Calculated properties

Compound & Symmetry & Method & Phonon-induced electrical resistivity parallel to the basal plane at 300 K [μΩ cm] & Phonon contribution to the c-axis resistivity at 300 K [μΩ cm] & Electron-phonon mass enhancement parameter λ & Electron MFP at 300 K [nm] \\
\hline
YRhBC & P4/nmm & r2SCAN meta-GGA & 13.07 & 18.56 & 0.338 & 9.722 \\
LaAg2Ga2 & I4/mmm & r2SCAN meta-GGA & 22.89 & 13.65 & 0.460 & 7.474 \\